## AgIn2NiBiSb (space group C2)
LDA results
remark: doubtful: it includes the strain energy of another functional's geometry
formation energy: 0.05 eV/atom

## Y3ZnCd2In6 (space group C2/m)
PBEsol results
formation energy: -0.45 eV/atom